Formula & System & Method & Remark & Bond dissociation enthalpy at 298 K [kJ mol⁻¹] \\
\hline
gas-phase reaction Zn(tfac)2 → Zn(tfac) + tfac & tfac: trifluoroacetylacetonato & CCSD(T)//PBE0-D3(BJ) & not checked against measurements & 441.2 \\